Simulation summary

Li2HgS2 [I4/mmm] by SCAN -> orientationally averaged effective hole mass (harmonic average) 0.764 m₀
cubic barium yttrium oxide (BaY2O4) [Fd-3m] by PBEsol -> orientationally averaged effective hole mass (harmonic average) 1.375 m₀, shear modulus (VRH average) 33.84 GPa, Young's modulus (Voigt–Reuss–Hill average) 92.29 GPa, stiffness matrix element C11 139.7 GPa, stiffness matrix element C12 99.30 GPa; vs measured: BaY2O4 (orthorhombic, Pnma): Young's modulus 108 GPa
BaCuF4 [P4/mbm] by r2SCAN (remark: doubtful) -> orientationally averaged effective hole mass (harmonic average) 3.461 m₀
Sc2GaAlN4 [P3m1] by r2SCAN -> orientationally averaged effective hole mass (harmonic average) 3.588 m₀